DFT results

β-digallium triselenide, (010) surface, d<sub>slab</sub> = 5.8 Å by PBE0@PBE → calculated band gap 3.0 eV [lab value: bulk Ga2Se3 (β, Cc): band gap = 1.98 eV (300 K, indirect, optical absorption)]
SrPbTi2O6 (Pmm2), Nb substituting for Ti, 1 in 8 by r2SCAN → calculated widest gap near the Fermi level 2.571 eV, calculated gap between filled and empty levels 0.000 eV [lab value: Pb0.5Sr0.5TiO3 (alloy): optical gap = 3.55 eV (film)]
F<sub>8</sub>Mg<sub>3</sub>Ni (P2/m) by PBEsol → lattice constant a 4.626 Å, lattice constant b 3.060 Å, lattice constant c 9.252 Å, β of the conventional cell 90.22 °
GaAl3Sb4 (R3m), (11-20) surface, 8.8 Å film by PBE → ionization potential 4.8 eV
antimony(III) telluride (R-3m), sheet, 1 monolayer by LDA (VWN) → mean electron mass 0.09 electron masses
fcc cobalt, (111) surface, d<sub>slab</sub> = 12.2 Å by PW91 → net moment 1.7 μB per atom
ordered ZnSn<sub>0.25</sub>Si<sub>0.25</sub>Ge<sub>0.5</sub>N<sub>2</sub> (P1) by SCAN → hole mass (harmonic mean over directions) 0.571 m_e
zinc-blende ZnS (F-43m), (110) surface, 13.3 Å film by PBE0@PBE → calculated smallest direct gap 4.293 eV [lab value: bulk ZnS (sphalerite, F-43m): band gap = 3.6 eV]
FeW (Pm-3m) by SCAN → net moment 1.0 μB per atom
AlGa<sub>3</sub>In<sub>2</sub>P<sub>6</sub> (Cm) by GFN1-xTB (tight binding) → shear modulus (Hill average) 34.63 GPa, Young's modulus (Hill average) 89.36 GPa, highest zone-centre vibration of the computed cell 380.1 cm⁻¹
indium(I) iodide (Cmcm), sheet, 3 layers thick by r2SCAN+rVV10 → electron affinity 3.2 eV
MoSi<sub>6</sub>Ti<sub>2</sub> (C222), neutral missing Mo atom (v<sub>Mo</sub>), 36-site supercell by r2SCAN+rVV10 → density of states within about 0.4 eV of the Fermi level 0.331 states/eV per atom